Computed values

[SevenNet-0+D3(BJ) (machine-learned potential)] (010) orthorhombic ordered CdS₀.₅Te₀.₅ surface (Pmc2₁), 15.0 Å film: γ_surf = 0.36 J m⁻²
[PBEsol] (010) monoclinic Ni₃Si₄ surface (C2/m), 9.0 Å film: γ_surf = 1.93 J m⁻²
[r2SCAN] (001) monoclinic Pt₅P₂ surface (C2/c), 11.0 Å film: γ_surf = 1.59 J m⁻²
[MS-B86bl] FePt2 (I4/mmm), (001) surface, 11.3 Å film (remark: doubtful: it includes the strain energy of another functional's geometry): γ_surf = 1.66 J m⁻²
[PBEsol] (110) orthorhombic Cu₇Ag₂ surface (Immm), 8.4 Å film: γ_surf = 1.41 J m⁻²
[AM05] (112̄0) rhombohedral InAu₄Sc₂Mg surface (R3̄m), 4.7 Å film (remark: doubtful: it includes the strain energy of another functional's geometry): γ_surf = 1.25 J m⁻²
[PET-OMat-S (machine-learned potential)] (100) tetragonal Pd₃Pt₄Ir surface (I4/mmm), 3.9 Å film (remark: doubtful: the cells may differ in a second way, such as a distortion that only some of them made, so their differences needn't come from the stated change): γ_surf = 1.81 J m⁻²
[HSE06] Ba2PtAuAl4 (Amm2), (010) surface, 8.5 Å film (remark: doubtful: it includes the strain energy of another functional's geometry): γ_surf = 1.04 J m⁻²
[vdW-DF-C09] BaMg5Pt2 (Immm), (010) surface, 12.2 Å film (remark: doubtful: it includes the strain energy of another functional's geometry): γ_surf = 1.02 J m⁻²
[HISS] (100) tetragonal RuTi₂B₂ surface (P4/mbm), 5.8 Å film (remark: doubtful: it includes the strain energy of another functional's geometry): γ_surf = 4.15 J m⁻²
[PET-MAD-S 1.6 (machine-learned potential)] (010) monoclinic Na₃Fr₂Br₅ surface (C2/m), 7.0 Å film: γ_surf = 0.23 J m⁻²
[r2SCAN+D4] (100) tetragonal In₈Sr surface (I4/mmm), 4.9 Å film (remark: doubtful: it includes the strain energy of another functional's geometry): γ_surf = 0.57 J m⁻²
[PBEsol] (112̄0) trigonal Cu₂UP₂ surface (P3̄m1), 7.7 Å film (remark: doubtful): γ_surf = 1.43 J m⁻²
[HISS] (112̄0) trigonal Cu₂Ni₃Co surface (P3m1), 6.2 Å film (remark: doubtful: it includes the strain energy of another functional's geometry): γ_surf = 1.27 J m⁻²
[HSE06] Na5InO4 (Pmmn), (010) surface, 7.6 Å film: γ_surf = 0.72 J m⁻²
[LDA] (110) tetragonal CuPdHf surface (I4mm), 9.5 Å film (remark: doubtful: it includes the strain energy of another functional's geometry): γ_surf = 1.87 J m⁻²
[PBEsol] (001) monoclinic AlAg₃ surface (C2/c), 7.0 Å film: γ_surf = 1.01 J m⁻²
[HISS] (010) monoclinic Sr₂ZnNBi surface (P2₁/m), 4.2 Å film (remark: doubtful: it includes the strain energy of another functional's geometry): γ_surf = 0.60 J m⁻²
[HSE06] (101̄0) trigonal Sn₂AuRh surface (P3̄m1), 10.8 Å film (remark: doubtful: it includes the strain energy of another functional's geometry): γ_surf = 0.93 J m⁻²
[HISS] (112̄0) rhombohedral AgPt₃ surface (R3̄m), 4.1 Å film (remark: doubtful: it includes the strain energy of another functional's geometry): γ_surf = 1.87 J m⁻²
[PBEsol] (100) tetragonal GaAu₂CaGe surface (P4/nmm), 8.6 Å film: γ_surf = 0.93 J m⁻²
[PBEsol] (100) orthorhombic Ge₃C surface (Imm2), 9.3 Å film: γ_surf = -0.03 J m⁻²
[HISS] YMnC2 (P63/mmc), (11-20) surface, 5.0 Å film (remark: doubtful: it includes the strain energy of another functional's geometry): γ_surf = 2.23 J m⁻²
[SOGGA] CaCuBi (F-43m), (110) surface, 9.3 Å film (remark: doubtful: it includes the strain energy of another functional's geometry): γ_surf = 0.86 J m⁻²